First-principles data

With rVV10, we obtain for C₈H₆N₂O₂S₄ (P-1) (pressure: 3 GPa) a CBM effective mass of 0.64 m0. Calculations on UCdO₄ (Cmmm) (uniaxial [001] strain of +1.6%) with HSE06 hybrid DFT yield a calculated E_g^dir of 3.886 eV. With r2SCAN meta-GGA, we obtain for Ru₂CoSn (F-43m) an electronic density of states near the Fermi level (within about 0.2 eV) of 0.492 states/eV per atom, an average band velocity magnitude at E_F of 4.758 10⁵ m/s, a near-E_F spin polarization of -5.04 % and a maximum local spin moment of 1.987 μB. With DFT-LDA, we obtain for SrCaNI (P6₃mc) a volume of 23 A^3/atom.